MACE-MPA-0 (machine-learned potential) run on Se₈Sn₃Zr (R3̄m) (remark: doubtful: it includes the strain energy of another functional's geometry) finished: SnSe₂–ZrSe₂ mixing energy (R3̄m endmembers as reference) = 33.61 meV/atom